Computed values

With r2SCAN meta-GGA, we obtain for TiCuSiAs (P4/nmm) a resistivity times mean free path along worst axis of 44.0 ×10⁻¹⁶ Ω m².
With r2SCAN+rVV10, we obtain for La5Si2Bi2 (Cmce) a resistivity times mean free path along worst axis of 58.3 ×10⁻¹⁶ Ω m² and a spin polarisation of current of 44 %.
With r2SCAN meta-GGA, we obtain for RaCo2N2 (#140) a resistivity times mean free path along worst axis of 167 ×10⁻¹⁶ Ω m².
Calculations on Sr4InN (#63) with r2SCAN+rVV10 yield a resistivity times mean free path along worst axis of 160 ×10⁻¹⁶ Ω m² and a spin polarisation of current of 51 %.
Calculations on Zr4RhPd (#123) with r2SCAN meta-GGA yield a resistivity times mean free path along worst axis of 17.5 ×10⁻¹⁶ Ω m².
Calculations on Sr3AgAu3 (#12) with r2SCAN meta-GGA yield a resistivity times mean free path along worst axis of 31.9 ×10⁻¹⁶ Ω m².
With r2SCAN meta-GGA, we obtain for κ-Zr9Mo4S a resistivity times mean free path along worst axis of 33.4 ×10⁻¹⁶ Ω m².
With r2SCAN meta-GGA, we obtain for CuFeAlS4 (#91) a resistivity times mean free path along worst axis of 665 ×10⁻¹⁶ Ω m².
With r2SCAN meta-GGA, we obtain for Sc3GaAl2 (#123) a resistivity times mean free path along worst axis of 21.1 ×10⁻¹⁶ Ω m².
With r2SCAN meta-GGA, we obtain for SrZn4Ga3 (#123) a resistivity times mean free path along worst axis of 19.2 ×10⁻¹⁶ Ω m².
With r2SCAN meta-GGA, we obtain for Rh2ZrAl (#139) a resistivity times mean free path along worst axis of 76.7 ×10⁻¹⁶ Ω m².
With r2SCAN+rVV10, we obtain for BaMn4Se8 (#166) a resistivity times mean free path along worst axis of 63.5 ×10⁻¹⁶ Ω m² and a spin polarisation of current of 100 %.